When a nearest-neighbor V_Ga–Al_Ga pair in gallium nitride (GaN) (charge 0, spin 3/2, about Cs symmetry, nucleus: Ga with 4 N at 1.93 to 1.95 Å, 1.93 Å from the atom with the most spin, mean of 2 alike) is calculated with PBEsol on HSE06 geometries, the quadrupole coupling eQVzz/h of ⁶⁹Ga is -7.50 MHz and the net spin on the atom (in its Voronoi cell) is 0.001 electrons.